We ran r²SCAN+rVV10 on layered hexagonal phase of ZnS with a calcium cation fraction of 4.17%, constrained to stay flat (cell and ions relaxed to zero stress, single Zn46Ca2S48 SQS cell) (remark: not checked against measurements) and found that its lattice parameter a is 3.964 Å and its c-axis length is 5.825 Å.

We ran r2SCAN on rock salt GaN with Be on 12.5% of the cation sites and Ge on 12.5% of the cation sites (stress-free, one quasi-random Ga36Be6Ge6N48 cell) (remark: not checked against measurements) and found that its lattice parameter a is 4.212 Å.

We ran LDA on cubic zinc-blende GaN with 16.7% of the cations substituted by Mg and 16.7% by Sn (cell and ions relaxed to zero stress, single Ga32Mg8Sn8N48 SQS cell) (remark: not checked against measurements) and found that its lattice parameter a is 4.561 Å.

We ran r²SCAN+rVV10 on vacancy-compensated Zr-doped Al0.75Sc0.25N in the layered hexagonal phase, kept flat, with 6.25% Zr and 2.08% vacancies per cation site (pinned to the wurtzite polymorph's (0001) surface mesh, biaxial in-plane strain of -2%, cation disorder from a single Al32Sc12Zr3N48 SQS) (remark: not checked against measurements) and found that its lattice parameter a is 3.210 Å and its c-axis length is 4.625 Å.

When LaLuO3 in its perovskite form (epitaxial (110) film, 0% in-plane biaxial strain, P-1 symmetry, axes apc ≤ bpc) is calculated with PBEsol (remark: not checked against measurements), the lattice parameter a is 4.135 Å, the unit cell parameter b is 4.140 Å, the cell length c is 4.138 Å, the Vf.u. is 70.82 Å^3, the mean octahedron–anion–octahedron bond angle is 142.4 ° and the largest cell-angle deviation Δθ_max from 90° is 0.9 °.

When NaTaO3 in its perovskite form ((111)-oriented film under +2% biaxial strain, space group P21/c, pseudocubic setting with a ≤ b ≤ c) is calculated with LDA (remark: not checked against measurements), the lattice parameter a is 3.875 Å, the unit cell parameter b is 3.875 Å, the cell length c is 3.887 Å, the Vf.u. is 58.32 Å^3, the mean octahedron–anion–octahedron bond angle is 157.3 ° and the largest cell-angle deviation Δθ_max from 90° is 1.4 °.

When layered hexagonal AlN co-doped with 12.5 cat% In and 12.5 cat% La, held flat (cell and ions relaxed to zero stress, single Al36In6La6N48 SQS cell) is calculated with PBEsol (remark: not checked against measurements), the lattice parameter a is 3.457 Å and the c-axis length is 4.536 Å.

When zinc-blende-type Zn0.67Mg0.33O alloyed with Be at a cation fraction of 4.17% (cell and ions relaxed to zero stress, single Zn30Mg16Be2O48 SQS cell) is calculated with LDA (remark: not checked against measurements), the lattice parameter a is 4.465 Å.